First-principles data

crystal & space group & system & theory & remark & result \\
\hline
VCsS2O8 & P-3 & neutral cesium self-interstitial, 36-atom cell & DFT-PBEsol & - & theoretical max. energy gap near EF 2.912 eV; theoretical HOMO-LUMO gap 0.000 eV \\
Cd4ZnS4Te & I-4m2 & - & DFT-r2SCAN & - & hole eff. mass (directional harmonic avg.) 0.553 m_0 \\
Hf2VS4Se2 & C2/m & sheet, 2 layers & rVV10 & - & cleavage energy Ecl 0.43 J m-2 \\
ordered Sc0.375In0.375Al0.25N & P3m1 & zinc on the aluminum site (site 2 of 2), 1 in 4 & DD-r²SCANH & - & theoretical max. energy gap near EF 2.279 eV; theoretical HOMO-LUMO gap 0.000 eV; total magnetic moment per cell 1 μ_B; largest single-site spin moment (m_max) 0.174 μ_B \\
Ti4WIn3 & P4/mmm & neutral W-on-In antisite (13-fold site), 32-atom cell, from the pure elements & DFT-r2SCAN & - & energy of formation 0.37 eV \\
(010) Pt2Ru5 surface & Immm & 3.8 Å film & DFT-r2SCAN & - & average nearest-neighbour interatomic distance 2.532 angstrom; distance between the top and bottom atomic planes of the slab 1.944 angstrom; shortest interatomic distance 2.489 angstrom \\
Ag4SiO4 & P42/n & (001) surface, 9.3 Å film & HSE12s & - & ionization potential (IP) 6.99 eV \\
rhombohedral CoLaO3 & - & neutral vacant lanthanum site, 40-atom cell & DFT-r2SCAN & doubtful: the moment doesn't fit the electron count, so bands are partly filled on this k-mesh & total magnetic moment per cell 16.16 μ_B; largest single-site spin moment (m_max) 1.835 μ_B \\
(100) RuHfPb2O6 surface & I4/m & 11.3 Å film & HSEsol & doubtful: the cell may not be fully relaxed & EA 4.29 eV \\
(11-20) SnInSb surface & P63mc & 8.5 Å film & DFT-PBEsol & - & average nearest-neighbour interatomic distance 2.953 angstrom; distance between the top and bottom atomic planes of the slab 6.678 angstrom; shortest interatomic distance 2.898 angstrom \\
AuAl8 & I4/mmm & - & DFT-HSE06 & doubtful: it includes the strain energy of another functional's geometry & formation energy per atom -0.07 eV per atom \\
Cu2Pd5Sb & Fmmm & bismuth on the antimony site, 1 in 4 & mBEEF & - & density of states within about 0.4 eV of the Fermi energy 0.511 states/eV per atom \\